According to r2SCAN+rVV10, the etch step (*Ge)2(*SiH)SiH + F2(g) → (*Ge)(*SiH)SiHF + *GeF (F2 breaking the Si-Ge back bond; Ge in place of two of the site's Si neighbours) on Si(100)-(2×1), with one H on each dimer atom (1.18 nm² cell) has a product-state length of the new Si-F bond of 1.60 Å and a product-state length of the new Ge-F bond of 1.80 Å.
According to r2SCAN+rVV10, the etch step (*NH)(*O)2SiF + HF(g) + H2O(g) → (*NH)(*O)SiF2 + *OH + H2O(g) (HF breaking the Si-O back bond, with H2O as the proton's relay; NH in place of one of the site's O neighbours) on hydroxylated α-cristobalite SiO₂(101) (4.9 OH/nm², single silanols) (simulation box with 1.63 nm² in-plane area) has a final-state length of the newly formed Si–F bond of 1.58 Å and a final-state length of the newly formed O–H bond of 0.96 Å.
At the r2SCAN+rVV10 level, the etch step (*Si)2SiF2 + HF(g) + H2O(g) → (*Si)SiF3 + *SiH + H2O(g) (HF breaking the Si-Si back bond, with H2O as the proton's relay; once the site has reacted with 1 HF) on H/Si₀.₅Ge₀.₅(100)-(2×1) at a coverage of one H on each dimer atom (reactant geometry at Si: r(Si–F) = 1.60, 1.61 Å and r(Si–Si) = 2.34, 2.35 Å, scissile bond 2.35 Å, A_cell = 1.22 nm²) (remark: one random arrangement of the alloy) shows a final-state length of the newly formed Si–F bond of 1.59 Å and a final-state length of the newly formed Si–H bond of 1.49 Å.